tetragonal CuAlSnSe4 in I-4, no. 82, Bi replacing Sn (BiSn), 1 in every 5 substituted
functional: r²SCAN
M_tot per cell: 1 μ_B
max. atomic spin moment ms: 0.109 μ_B

triclinic Zn2BiVO6 in P-1, no. 2, P replacing O (P_O) (site 1 of 6), 1 in every 24 substituted
functional: LDA
M_tot per cell: 1 μ_B
max. atomic spin moment ms: 0.712 μ_B

rhombohedral ScCd3InO6 in R3m, no. 160, Au replacing Cd (AuCd) (site 2 of 3), 1 in every 12 substituted
functional: SCAN+rVV10
M_tot per cell: 1.001 μ_B
max. atomic spin moment ms: 0.345 μ_B

wurtzite MgSe in P6_3mc, no. 186, P replacing Se (PSe), 1 in every 24 substituted
functional: AM05
M_tot per cell: 0.997 μ_B
max. atomic spin moment ms: 0.270 μ_B

tetragonal LaVO4 in I4_1/amd, no. 141, K replacing vanadium (K_V), 1 in every 6 substituted
functional: r²SCAN+D3(BJ)
M_tot per cell: 4 μ_B
max. atomic spin moment ms: 0.844 μ_B

monoclinic AlNbO4, Ir replacing Nb (IrNb), x_Ir = 16.7%
functional: r²SCAN
M_tot per cell: 2 μ_B

beta-Ag2HgI4, neutral vacancy on the I sublattice (VI), 35-atom supercell
functional: PBEsol
remark: doubtful: the moment doesn't fit the electron count, so bands are partly filled on this k-mesh
M_tot per cell: 0.667 μ_B
max. atomic spin moment ms: 0.154 μ_B

Sr3IrO6 in R-3, N substituting for O (site 1 of 2), 1 in 24
functional: r²SCAN
remark: not the ground state
M_tot per cell: 9 μ_B
max. atomic spin moment ms: 1.388 μ_B

rhombohedral SrCdSbBr in R-3m, no. 166, Se replacing Sb (SeSb), 1 in every 8 substituted
functional: vdW-DF2
remark: doubtful: the moment doesn't fit the electron count, so bands are partly filled on this k-mesh
M_tot per cell: 0.594 μ_B
max. atomic spin moment ms: 0.035 μ_B

hexagonal KPbP in P6_3mc, no. 186, C replacing P (CP), x_C = 25%
functional: MS-PBEl
M_tot per cell: 0.978 μ_B
max. atomic spin moment ms: 0.350 μ_B

enargite Cu3AsS4, Mn replacing As (MnAs), 1 in every 4 substituted
functional: r²SCAN+rVV10
M_tot per cell: 2.094 μ_B
max. atomic spin moment ms: 3.376 μ_B

delafossite ScCuO2 in R-3m, Ta substituting for Sc, 1 in 7
functional: r²SCAN
remark: doubtful: the moment doesn't fit the electron count, so bands are partly filled on this k-mesh
M_tot per cell: 0.679 μ_B
max. atomic spin moment ms: 0.597 μ_B